Computed values

When substitutional germanium on the gallium site (site 3 of 3) in Sr2Ga3 (C2/c, monoclinic) (1 in 18) is calculated with HSE12s, the D(E) averaged from about 0.4 eV below to about 0.4 eV above E_F is 0.450 states/eV per atom.
When substitutional silicon on the gallium site (3-fold site) in Ba4SrInGa5 (P-6m2, hexagonal) (1 in 20) is calculated with PBEsol, the D(E) averaged from about 0.4 eV below to about 0.4 eV above E_F is 0.598 states/eV per atom.
When Co6Mg3Al2Si (Immm, orthorhombic) is calculated with r2SCAN, the bulk modulus B_0 is 162 GPa.
When a two-dimensional crystal of WMoSSe3 (Pm, monoclinic) (2 layers) is calculated with r2SCAN+D3(BJ), the conduction-band effective mass is 0.45 m_0.
When a neutral zinc vacancy in Co4ZnGa3 (P4/mmm, tetragonal) (32-atom cell, from the pure elements) is calculated with PET-OMat-S (machine-learned potential), the defect formation enthalpy ΔH_f is 2.3 eV.
We ran PBEsol on substitutional platinum on the palladium site in La2FePdO6 (R-3, rhombohedral) (1 in 4) (remark: not the ground state) and found that its substitutional energy is 0.2 eV.
When a V2MoMn(110) slab (F-43m, cubic) (4.2 Å film) is calculated with N12, the work function φ is 4.2 eV.
When substitutional cadmium on the aluminum site (site 2 of 2) in Ga2Al3N5 (Imm2, orthorhombic) (1 in 15) is calculated with BEEF-vdW (remark: doubtful: it includes the strain energy of another functional's geometry), the substitutional energy is 6.0 eV.
We ran PBEsol on substitutional chlorine on the iodine site in a sheet of ZrS2I2 (1 in 12) and found that its EA is 4.6 eV.
When RuZnSn4 (I4/mcm, tetragonal) is calculated with r2SCAN, the length of lattice vector a is 6.775 angstrom and the unit-cell edge length c is 10.95 angstrom.
When substitutional aluminum on the germanium site (next to 4 Ge and 4 Hf) in HfAgGe2 (P4/nmm, tetragonal) (1 in 16) is calculated with HSE06 (remark: doubtful: it includes the strain energy of another functional's geometry), the substitutional energy is 0.0 eV.
When a VMo2(001) slab (Cmcm, orthorhombic) (13.0 Å film) is calculated with r2SCAN, the specific surface energy is 3.0 J/m^2.
We ran PBEsol on an Ir8Cu(100) slab (I4/mmm, tetragonal) (8.1 Å film) and found that its work function φ is 5.1 eV.
When Cr3WMo2C6 (P3m1, trigonal) is calculated with PET-OMat-S (machine-learned potential), the ΔH_f is -0.1 eV atom⁻¹.
We ran sX-LDA on CdHg2Se2Te (Cmc21) and found that its conduction-band effective mass is 0.03 m_0.
When a neutral silver vacancy in Pd6Ag2B (Fm-3m, cubic) (36-atom cell) is calculated with LAK (remark: doubtful), the D(E) averaged from about 0.4 eV below to about 0.4 eV above E_F is 0.480 states/eV per atom.